DFT-LDA gives Mg₂RhIn [#63] (+3.6% [001]/[010] shear strain) a computed bandgap of 0.00 eV.
Experimentally, Kr (solid, Fm-3m) at ambient pressure has a band gap of 11.7 eV (20 K, optical absorption). TASK gives Kr [#225] (under 1.5 GPa) a computed bandgap of 11.40 eV.
DFT (PBEsol) gives Pb3CdSSe3 [P4mm] (-1% biaxial strain in the (001) plane) a computed bandgap of 0.00 eV.
DFT (PBEsol) predicts that Ag₂NiAu [#123] (under 4.5 GPa) has a computed bandgap of 0.00 eV.
DFT-LDA predicts that C10H8As3O6Ta [C2] has a computed bandgap of 1.65 eV.
DFT (PBEsol) gives PtAgCuAl [Pmmm] (+0.75% shear strain between [010] and [100]) a computed bandgap of 0.00 eV.
HISS gives LaNi₄Sb₂ [#166] a computed bandgap of 0.00 eV.
HSE06 hybrid DFT predicts that MnFeAu₄Pd₃ [#1] has a computed bandgap of 0.00 eV.
HSE06+D3 gives ZrSn₂S₄Se₂ [#12] (-1.5% equibiaxial strain in (001)) a computed bandgap of 1.13 eV.
revPBE0 predicts that LaVSe₄ [#88] has a computed bandgap of 1.87 eV.
GW (G0W0@HSE06) gives LiAgCrO₄ [#82] a computed bandgap of 4.62 eV.
HSE06 hybrid DFT predicts that SnGeSe₃ [#162] has a computed bandgap of 0.00 eV.
HSE06+D3(BJ) gives Sn₃Se₄Te₂ [#156] (in the Mo₃Se₄Te₂ lattice) a computed bandgap of 0.00 eV.
r2SCAN meta-GGA predicts that CoNiSi₂ [#4] (+5.4% [010]/[001] shear strain) has a computed bandgap of 0.00 eV.
TM predicts that Ti₂PtAl₃ [#65] (+1.5% [100]/[010] shear strain) has a computed bandgap of 0.00 eV.
DFT-LDA predicts that GaSeBr₇ [#7] (uniaxially strained by -1% along [100]) has a computed bandgap of 1.98 eV.
LAK gives NbVO₅ [#9] (+3% axial strain along [010] at fixed cross-section) a computed bandgap of 2.49 eV.
DFT (PBEsol) gives LaCoAlGa [#36] (in the YCoAlGa lattice) a computed bandgap of 0.00 eV.
PBEsol+DMFT gives V₅Se₄ [#87] (under 12 GPa) a computed bandgap of 0.00 eV.
HSE06 hybrid DFT predicts that AgCu₂I₄ [#111] (+1% equibiaxial strain in (110)) has a computed bandgap of 0.00 eV.
HSE06 hybrid DFT gives TaW2Re4 [I4mm] a computed bandgap of 0.00 eV.
r2SCAN meta-GGA gives Ca₄AgTiN₂ [#38] (in the Ca₄AgSnN₂ lattice) a computed bandgap of 0.00 eV.
HISS gives BeSnPSb [#9] a computed bandgap of 0.92 eV.
HSE06 hybrid DFT predicts that Y4Rh2Co2BC [I4/mmm] (-1.5% uniaxial strain along [001]) has a computed bandgap of 0.00 eV.